First-principles data

Crystal & Symmetry & System & Method & Potassium displacement from the lattice site in the 0 charge state [Å] \\
\hline
zinc indium gallium oxide (ZnInGaO₄) & R3m & potassium on the indium site & DD-RSH-CAM & 0.17 \\